DFT results

compound  case  functional  remark  calculated mean energy of the Sb s level in the gap (above the valence band edge) [eV]  calculated bottom of the Sb s level in the gap (above the valence band edge) [eV]  calculated top of the Sb s level in the gap (above the valence band edge) [eV]  filling of the Sb s level in the gap [%]  share on Sb of the Sb s level in the gap [%]
β-Ga2O3 (C2/m) with Sb on 8.33% of the Ga sites (3.2×10²¹ cm⁻³)  periodic array of neutral dopants, site beside 6 O, at the undoped r2SCAN lattice, site symmetry m, no spin-orbit coupling  HSE06 on r2SCAN geometries  not checked against measurements  2.64  2.43  2.75  100  36
InGaZnO4 (R3m) with Sb on 25% of the Ga sites (3.1×10²¹ cm⁻³)  crystal with Ga and Zn in separate layers, periodic array of neutral dopants, at the undoped r2SCAN lattice, no spin-orbit coupling  DFT-r2SCAN  not checked against measurements  1.59  0.920  1.85  100  31
InGaZnO4 (R3m) with Sb on 25% of the Zn sites (3.1×10²¹ cm⁻³)  crystal with Ga and Zn in separate layers, periodic array of neutral dopants, at the undoped r2SCAN lattice, site symmetry m, no spin-orbit coupling  DFT-r2SCAN  not checked against measurements; its carriers are neither clearly free nor bound; the valence band edge is ill-defined  1.27  0.790  1.51  100  30
rhombohedral (R3m) InGaZnO4 in which 6.25% of the Zn is replaced by Sb ([Sb] = 7.7×10²⁰ cm⁻³)  Ga/Zn layer-ordered crystal, periodic neutral dopants on Cs sites, pristine r2SCAN cell, no SOC  LAK on r2SCAN geometries  not checked against measurements  1.36  1.16  1.40  100  30
heavily doped β-Ga2O3 (C2/m) in which Sb occupies 2.5% of the Ga positions (N_Sb = 9.5×10²⁰ cm⁻³)  neutral dopant in a periodic supercell, site coordinated by 6 O, undoped r2SCAN lattice parameters, Cs site symmetry, without SOC  LAK on r2SCAN geometries  not checked against measurements  2.43  2.24  2.47  100  36
heavily doped β-Ga2O3 (C2/m) in which Sb occupies 1.67% of the Ga positions (N_Sb = 6.3×10²⁰ cm⁻³)  neutral dopant in a periodic supercell, site coordinated by 6 O, undoped r2SCAN lattice parameters, Cs site symmetry, without SOC  DFT-r2SCAN  not checked against measurements; another form is close in energy, and other methods may prefer it  2.23  2.10  2.26  100  34
C2/m β-Ga2O3 with 4.17% Sb-for-Ga substitution (1.6×10²¹ dopants per cm³)  neutral dopant in a periodic supercell, site coordinated by 6 O, undoped r2SCAN lattice parameters, Cs site symmetry, without SOC  LAK on r2SCAN geometries  not checked against measurements; another form is close in energy, and other methods may prefer it  2.50  2.25  2.59  100  36
Sb-doped In2O3 (Ia-3, 6.25% of In sites substituted, 1.9×10²¹ cm⁻³)  r2SCAN cell dimensions of the dopant-free crystal, periodic neutral dopants on 6-coordinate sites with O ligands, spin-orbit effects excluded  TASK on r2SCAN geometries  not checked against measurements  2.45  2.06  2.60  100  32